Computed values

HSEsol gives As<sub>4</sub>BeSn<sub>2</sub>Zn (I-4, no. 82) an atomic volume of 23.1 Å^3/atom.

HSE06 hybrid DFT predicts that InN<sub>2</sub>Y (Pmma, no. 51) has a calculated smallest direct gap of 1.46 eV.

r2SCAN meta-GGA predicts that zircon-type YAsO4 (I41/amd) has a ΔH<sub>f</sub> of -2.62 eV atom⁻¹.

r2SCAN meta-GGA gives Al<sub>5</sub>Mn<sub>2</sub> (P6<sub>3</sub>/mmc, no. 194) a G of 74 GPa and a Young's modulus (Y) of 180 GPa.

r2SCAN meta-GGA predicts that the (111) surface of AgHgF4 (I4/mcm) has an E<sub>surf</sub> of 0.49 J/m².

r2SCAN, against HSE06's band edges gives hydrogen at an interstitial site in MgN<sub>4</sub>Ta<sub>2</sub> (Cmcm, no. 63) a formation energy of H_i⁺ at the VBM of -0.50 eV.

r2SCAN+U+rVV10 predicts that the (120) surface of Magnéli phase O<sub>7</sub>V<sub>4</sub> has an E<sub>surf</sub> of 1.24 J/m².

r2SCAN meta-GGA gives CGaTa<sub>3</sub> (Cmcm, no. 63) an atomic volume of 14.6 Å^3/atom.

r2SCAN meta-GGA gives DySe<sub>3</sub>Tl<sub>3</sub> (P2<sub>1</sub>/m, no. 11) (remark: 4f moments left out) a total magnetic moment per atom of 0.00 μ_B/atom.

HSE06 hybrid DFT predicts that As<sub>3</sub>Mg<sub>2</sub>PSi<sub>2</sub> (C2, no. 5) has a calculated band gap of 1.84 eV.

r2SCAN+rVV10 predicts that Ca<sub>6</sub>GaN<sub>5</sub> (P6<sub>3</sub>/mcm, no. 193) has a ΔH<sub>f</sub> of -1.02 eV atom⁻¹.

r2SCAN meta-GGA predicts that BrO<sub>4</sub>TbW (P-1, no. 2) has a ΔH<sub>f</sub> of -2.75 eV atom⁻¹.